Computed values

polar Pca2_1 Hf0.5Zr0.5O2(001) slab between the Ti faces of two TiN(111) electrodes shorted together, 8 cation planes thick, ordered alloy, rock-salt TiN strained to fit the film, abrupt single-domain model, polarization counted from cubic fluorite, with W in place of the metal of the electrode's first plane at its top interface by PBEsol on r2SCAN+rVV10 geometries (remark: not checked against measurements; such voltages were far off in lab checks, mostly with the wrong sign) → built-in bias V_bi (TE minus BE electron barrier, D = 0) 0.72 V